Computed values

1. LiFe$_4$GaO$_8$ (F-43m): r2SCAN+U E$_{form}$ -1.8 eV atom⁻¹